Relaxed structures from a DFT study of CH3C(CH)NH2 adsorbed on Co/Si-terminated CoSi2(110)

They can include metastable forms and reference structures, such as a clean host or a free molecule. Learned potentials proposed many of the starting structures, and made any amorphous part.

A slab (C3Co30H6NSi60), relaxed in rev-vdW-DF2 with the first 54 atoms held:
100
Lattice="11.3475 0 0 -3.7825 10.6985 0 0 0 25" pbc="T T F"
Co 0 0 6
Si 6.935 0.446 6
Si 9.456 1.337 6
Co 5.043 1.783 6
Si 0.63 2.229 6
Si 3.152 3.12 6
Co -1.261 3.566 6
Si 5.674 4.012 6
Si 8.195 4.904 6
Co 3.783 5.349 6
Si -0.63 5.795 6
Si 1.891 6.687 6
Co -2.522 7.132 6
Si 4.413 7.578 6
Si 6.935 8.47 6
Co 2.522 8.915 6
Si -1.891 9.361 6
Si 0.63 10.253 6
Si 1.261 0.446 7.891
Co 8.195 0.892 7.891
Si 3.783 1.337 7.891
Si 6.304 2.229 7.891
Co 1.891 2.675 7.891
Si 8.826 3.12 7.891
Si 0 4.012 7.891
Co 6.935 4.458 7.891
Si 2.522 4.904 7.891
Si 5.043 5.795 7.891
Co 0.63 6.241 7.891
Si 7.565 6.687 7.891
Si -1.261 7.578 7.891
Co 5.674 8.024 7.891
Si 1.261 8.47 7.891
Si 3.782 9.361 7.891
Co -0.63 9.807 7.891
Si 6.304 10.253 7.891
Co 0 0 9.783
Si 6.935 0.446 9.783
Si 9.456 1.337 9.783
Co 5.043 1.783 9.783
Si 0.63 2.229 9.783
Si 3.152 3.12 9.783
Co -1.261 3.566 9.783
Si 5.674 4.012 9.783
Si 8.195 4.904 9.783
Co 3.783 5.349 9.783
Si -0.63 5.795 9.783
Si 1.891 6.687 9.783
Co -2.522 7.132 9.783
Si 4.413 7.578 9.783
Si 6.935 8.47 9.783
Co 2.522 8.915 9.783
Si -1.891 9.361 9.783
Si 0.63 10.253 9.783
Si 1.31 0.419 11.625
Co 6.903 4.453 11.596
Co 0.654 6.255 11.594
Co 5.68 8.006 11.641
Co -0.609 9.782 11.631
Si 6.303 10.209 11.64
Co 8.226 0.925 11.75
Si 3.78 1.328 11.688
Si 6.28 2.243 11.697
Si 8.828 3.198 11.736
Si -0.024 4.048 11.701
Si 2.53 4.927 11.7
Si 5.027 5.786 11.703
Si 7.582 6.668 11.692
Si -1.262 7.56 11.68
Si 1.297 8.467 11.708
Si 3.794 9.354 11.681
Co 1.848 2.679 11.759
Si 6.826 0.394 13.443
Co -3.74 10.675 13.439
Si 9.598 1.401 13.459
Si 3.231 3.164 13.477
Si 4.457 7.608 13.532
Si 7.001 8.447 13.533
Si -1.897 9.291 13.527
Si 0.604 10.235 13.534
Co 5.027 1.778 13.573
Si 0.584 2.211 13.621
Si 5.705 4.032 13.596
Si 7.989 4.885 13.582
Co 3.793 5.375 13.575
Si -0.46 5.968 13.562
Si 1.866 6.665 13.58
Co -2.48 7.029 13.575
Co 2.547 8.896 13.575
Co -1.34 3.844 13.651
C -0.015 3.218 15.075
N 9.264 1.805 15.349
H 8.253 1.966 15.492
C 9.99 3.106 15.548
H 0.615 3.968 15.565
H 9.565 1.062 16.006
H 8.429 4.011 16.748
C 9.518 3.848 16.77
H -1.344 4.831 16.824
H 9.764 3.289 17.692

A slab (C3Co30H6NSi60), relaxed in rev-vdW-DF2 with the first 54 atoms held:
100
Lattice="11.3475 0 0 -3.7825 10.6985 0 0 0 25" pbc="T T F"
Co 0 0 6
Si 6.935 0.446 6
Si 9.456 1.337 6
Co 5.043 1.783 6
Si 0.63 2.229 6
Si 3.152 3.12 6
Co -1.261 3.566 6
Si 5.674 4.012 6
Si 8.195 4.904 6
Co 3.783 5.349 6
Si -0.63 5.795 6
Si 1.891 6.687 6
Co -2.522 7.132 6
Si 4.413 7.578 6
Si 6.935 8.47 6
Co 2.522 8.915 6
Si -1.891 9.361 6
Si 0.63 10.253 6
Si 1.261 0.446 7.891
Co 8.195 0.892 7.891
Si 3.783 1.337 7.891
Si 6.304 2.229 7.891
Co 1.891 2.675 7.891
Si 8.826 3.12 7.891
Si 0 4.012 7.891
Co 6.935 4.458 7.891
Si 2.522 4.904 7.891
Si 5.043 5.795 7.891
Co 0.63 6.241 7.891
Si 7.565 6.687 7.891
Si -1.261 7.578 7.891
Co 5.674 8.024 7.891
Si 1.261 8.47 7.891
Si 3.782 9.361 7.891
Co -0.63 9.807 7.891
Si 6.304 10.253 7.891
Co 0 0 9.783
Si 6.935 0.446 9.783
Si 9.456 1.337 9.783
Co 5.043 1.783 9.783
Si 0.63 2.229 9.783
Si 3.152 3.12 9.783
Co -1.261 3.566 9.783
Si 5.674 4.012 9.783
Si 8.195 4.904 9.783
Co 3.783 5.349 9.783
Si -0.63 5.795 9.783
Si 1.891 6.687 9.783
Co -2.522 7.132 9.783
Si 4.413 7.578 9.783
Si 6.935 8.47 9.783
Co 2.522 8.915 9.783
Si -1.891 9.361 9.783
Si 0.63 10.253 9.783
Co 8.192 0.893 11.618
Co 1.898 2.667 11.649
Co 6.925 4.453 11.614
Co 5.687 8.051 11.621
Si 1.234 0.441 11.715
Si 3.795 1.349 11.696
Si 6.3 2.226 11.694
Si 8.828 3.125 11.696
Si -0.018 4.014 11.681
Si 2.553 4.901 11.706
Si 5.043 5.815 11.69
Co 0.648 6.228 11.664
Si 7.548 6.679 11.664
Si -1.249 7.547 11.66
Si 1.274 8.465 11.682
Si 3.784 9.363 11.688
Co -0.658 9.8 11.744
Si 6.33 10.288 11.732
Si 9.39 1.325 13.549
Si 0.612 2.325 13.488
Si 3.169 3.137 13.537
Si 5.724 4.038 13.545
Si 8.156 4.891 13.544
Si -0.687 5.796 13.513
Si 1.934 6.703 13.499
Co 8.792 7.114 13.503
Si 6.911 8.487 13.533
Si 0.753 10.282 13.451
Si 6.99 0.47 13.566
Co 5.066 1.803 13.569
Co 10.069 3.567 13.573
Co 3.817 5.366 13.573
Si 4.495 7.602 13.568
Co 2.561 8.913 13.559
Si -1.909 9.278 13.597
Co -0.022 0.115 13.664
C -2.201 10.444 15.025
H 2.187 0.66 15.066
H 8.195 8.168 15.969
C -2.908 10.189 16.217
N 8.067 8.958 16.609
H 0.81 1.574 16.751
C 0.599 0.596 17.197
H 7.369 8.847 17.338
H 10.893 0.581 17.518
H 1.226 0.464 18.094

A slab (C3Co30H6NSi60), relaxed in rev-vdW-DF2 with the first 54 atoms held:
100
Lattice="11.3475 0 0 -3.7825 10.6985 0 0 0 25" pbc="T T F"
Co 0 0 6
Si 6.935 0.446 6
Si 9.456 1.337 6
Co 5.043 1.783 6
Si 0.63 2.229 6
Si 3.152 3.12 6
Co -1.261 3.566 6
Si 5.674 4.012 6
Si 8.195 4.904 6
Co 3.783 5.349 6
Si -0.63 5.795 6
Si 1.891 6.687 6
Co -2.522 7.132 6
Si 4.413 7.578 6
Si 6.935 8.47 6
Co 2.522 8.915 6
Si -1.891 9.361 6
Si 0.63 10.253 6
Si 1.261 0.446 7.891
Co 8.195 0.892 7.891
Si 3.783 1.337 7.891
Si 6.304 2.229 7.891
Co 1.891 2.675 7.891
Si 8.826 3.12 7.891
Si 0 4.012 7.891
Co 6.935 4.458 7.891
Si 2.522 4.904 7.891
Si 5.043 5.795 7.891
Co 0.63 6.241 7.891
Si 7.565 6.687 7.891
Si -1.261 7.578 7.891
Co 5.674 8.024 7.891
Si 1.261 8.47 7.891
Si 3.782 9.361 7.891
Co -0.63 9.807 7.891
Si 6.304 10.253 7.891
Co 0 0 9.783
Si 6.935 0.446 9.783
Si 9.456 1.337 9.783
Co 5.043 1.783 9.783
Si 0.63 2.229 9.783
Si 3.152 3.12 9.783
Co -1.261 3.566 9.783
Si 5.674 4.012 9.783
Si 8.195 4.904 9.783
Co 3.783 5.349 9.783
Si -0.63 5.795 9.783
Si 1.891 6.687 9.783
Co -2.522 7.132 9.783
Si 4.413 7.578 9.783
Si 6.935 8.47 9.783
Co 2.522 8.915 9.783
Si -1.891 9.361 9.783
Si 0.63 10.253 9.783
Co 8.199 0.89 11.618
Co 6.921 4.431 11.621
Co 5.684 8.028 11.614
Co -0.638 9.814 11.649
Si 1.248 0.434 11.696
Si 3.81 1.342 11.715
Si 6.278 2.194 11.732
Co 1.919 2.682 11.744
Si 8.824 3.119 11.688
Si -0.013 4.017 11.682
Si 2.51 4.935 11.66
Si 5.06 5.803 11.664
Co 0.613 6.254 11.664
Si 7.565 6.666 11.69
Si -1.292 7.58 11.706
Si 1.279 8.468 11.681
Si 3.78 9.357 11.696
Si 6.308 10.255 11.694
Si 7.001 0.458 13.549
Si 0.507 2.199 13.451
Si 5.697 3.994 13.534
Co 3.817 5.368 13.504
Si -0.673 5.779 13.499
Si 1.948 6.686 13.513
Si 4.453 7.591 13.545
Si 6.884 8.443 13.545
Si -1.907 9.345 13.538
Si 0.647 10.155 13.489
Si 9.401 1.313 13.566
Si 3.17 3.203 13.595
Co 10.047 3.569 13.559
Si 8.113 4.879 13.568
Co 8.791 7.116 13.573
Co 2.539 8.915 13.573
Co 7.542 10.678 13.569
Co 5.065 1.667 13.665
C 3.46 2.036 15.023
H 2.852 1.123 15.062
H 4.421 4.309 15.968
C 4.161 2.29 16.219
N 4.539 3.519 16.611
H 4.224 0.206 16.751
C 4.423 1.185 17.202
H 5.234 3.627 17.344
H 5.469 1.203 17.546
H 3.776 1.312 18.085

A slab (C3Co30H6NSi60), relaxed in rev-vdW-DF2 with the first 54 atoms held:
100
Lattice="11.3475 0 0 -3.7825 10.6985 0 0 0 25" pbc="T T F"
Co 0 0 6
Si 6.935 0.446 6
Si 9.456 1.337 6
Co 5.043 1.783 6
Si 0.63 2.229 6
Si 3.152 3.12 6
Co -1.261 3.566 6
Si 5.674 4.012 6
Si 8.195 4.904 6
Co 3.783 5.349 6
Si -0.63 5.795 6
Si 1.891 6.687 6
Co -2.522 7.132 6
Si 4.413 7.578 6
Si 6.935 8.47 6
Co 2.522 8.915 6
Si -1.891 9.361 6
Si 0.63 10.253 6
Si 1.261 0.446 7.891
Co 8.195 0.892 7.891
Si 3.783 1.337 7.891
Si 6.304 2.229 7.891
Co 1.891 2.675 7.891
Si 8.826 3.12 7.891
Si 0 4.012 7.891
Co 6.935 4.458 7.891
Si 2.522 4.904 7.891
Si 5.043 5.795 7.891
Co 0.63 6.241 7.891
Si 7.565 6.687 7.891
Si -1.261 7.578 7.891
Co 5.674 8.024 7.891
Si 1.261 8.47 7.891
Si 3.782 9.361 7.891
Co -0.63 9.807 7.891
Si 6.304 10.253 7.891
Co 0 0 9.783
Si 6.935 0.446 9.783
Si 9.456 1.337 9.783
Co 5.043 1.783 9.783
Si 0.63 2.229 9.783
Si 3.152 3.12 9.783
Co -1.261 3.566 9.783
Si 5.674 4.012 9.783
Si 8.195 4.904 9.783
Co 3.783 5.349 9.783
Si -0.63 5.795 9.783
Si 1.891 6.687 9.783
Co -2.522 7.132 9.783
Si 4.413 7.578 9.783
Si 6.935 8.47 9.783
Co 2.522 8.915 9.783
Si -1.891 9.361 9.783
Si 0.63 10.253 9.783
Co 8.18 0.895 11.639
Co 1.89 2.679 11.619
Co 6.937 4.462 11.637
Co 0.632 6.228 11.625
Si 1.253 0.451 11.719
Si 3.782 1.347 11.704
Si 6.305 2.235 11.672
Si 8.836 3.122 11.694
Si -0.009 3.998 11.702
Si 2.533 4.905 11.704
Si 5.035 5.792 11.694
Si 7.572 6.688 11.682
Si -1.251 7.576 11.701
Co 5.686 8.023 11.659
Si 1.258 8.456 11.695
Si 3.783 9.367 11.679
Co -0.636 9.809 11.672
Si 6.294 10.255 11.676
Co 11.274 0.029 13.536
Si 9.397 1.338 13.543
Co 5.082 1.843 13.525
Si 0.674 2.248 13.549
Si 3.118 3.107 13.544
Si 5.693 4.052 13.54
Si 8.2 4.884 13.533
Si -0.618 5.784 13.521
Si 1.869 6.681 13.536
Co 8.82 7.099 13.537
Si 4.41 7.565 13.517
Co 2.551 8.908 13.532
Si 0.669 10.274 13.517
Si 6.924 0.452 13.584
Co 10.086 3.544 13.576
Co 3.786 5.348 13.578
Si 6.971 8.482 13.563
Si -1.919 9.352 13.572
C -0.754 10.047 14.966
H 2.772 0.4 15.168
H -0.53 7.481 15.45
C -0.274 9.398 16.136
N -0.194 8.079 16.221
H 4.916 0.086 16.923
H 0.259 7.625 17.008
C 0.257 10.212 17.273
H 3.287 0.246 17.599
H 0.557 9.596 18.131

A slab (C3Co30H6NSi60), relaxed in rev-vdW-DF2 with the first 54 atoms held:
100
Lattice="11.3475 0 0 -3.7825 10.6985 0 0 0 25" pbc="T T F"
Co 0 0 6
Si 6.935 0.446 6
Si 9.456 1.337 6
Co 5.043 1.783 6
Si 0.63 2.229 6
Si 3.152 3.12 6
Co -1.261 3.566 6
Si 5.674 4.012 6
Si 8.195 4.904 6
Co 3.783 5.349 6
Si -0.63 5.795 6
Si 1.891 6.687 6
Co -2.522 7.132 6
Si 4.413 7.578 6
Si 6.935 8.47 6
Co 2.522 8.915 6
Si -1.891 9.361 6
Si 0.63 10.253 6
Si 1.261 0.446 7.891
Co 8.195 0.892 7.891
Si 3.783 1.337 7.891
Si 6.304 2.229 7.891
Co 1.891 2.675 7.891
Si 8.826 3.12 7.891
Si 0 4.012 7.891
Co 6.935 4.458 7.891
Si 2.522 4.904 7.891
Si 5.043 5.795 7.891
Co 0.63 6.241 7.891
Si 7.565 6.687 7.891
Si -1.261 7.578 7.891
Co 5.674 8.024 7.891
Si 1.261 8.47 7.891
Si 3.782 9.361 7.891
Co -0.63 9.807 7.891
Si 6.304 10.253 7.891
Co 0 0 9.783
Si 6.935 0.446 9.783
Si 9.456 1.337 9.783
Co 5.043 1.783 9.783
Si 0.63 2.229 9.783
Si 3.152 3.12 9.783
Co -1.261 3.566 9.783
Si 5.674 4.012 9.783
Si 8.195 4.904 9.783
Co 3.783 5.349 9.783
Si -0.63 5.795 9.783
Si 1.891 6.687 9.783
Co -2.522 7.132 9.783
Si 4.413 7.578 9.783
Si 6.935 8.47 9.783
Co 2.522 8.915 9.783
Si -1.891 9.361 9.783
Si 0.63 10.253 9.783
Co 8.196 0.899 11.634
Co 1.89 2.678 11.607
Co 6.943 4.462 11.613
Co 5.666 8.004 11.627
Co -0.632 9.826 11.637
Si 1.241 0.451 11.702
Si 3.794 1.354 11.696
Si 6.292 2.239 11.693
Si 8.831 3.128 11.688
Si 0.003 3.991 11.686
Si 5.02 5.767 11.741
Co 0.653 6.243 11.734
Si 7.571 6.687 11.697
Si -1.266 7.6 11.682
Si 1.261 8.488 11.702
Si 3.798 9.369 11.659
Si 6.309 10.242 11.688
Si 2.567 4.896 11.761
Si -0.758 5.747 13.421
Si 6.926 0.509 13.547
Si 9.436 1.311 13.529
Si 3.057 3.037 13.542
Si 4.433 7.591 13.537
Si 6.888 8.466 13.549
Co 2.575 8.981 13.505
Si -1.874 9.365 13.526
Si 0.649 10.283 13.531
Co 5.034 1.847 13.575
Si 0.665 2.241 13.569
Co 10.08 3.537 13.553
Si 5.81 4.027 13.568
Si 8.161 4.881 13.584
Si 1.976 6.716 13.565
Co 8.805 7.145 13.559
Co 7.553 10.691 13.567
Co 3.846 5.272 13.686
C 1.503 6.575 15.384
N 3.534 5.309 15.719
H 0.62 7.083 15.784
H 3.57 4.334 16.05
H 4.363 5.763 16.129
C 2.325 5.953 16.245
C 2.152 5.858 17.728
H 2.097 4.804 18.051
H 1.235 6.365 18.052
H 3.007 6.311 18.258
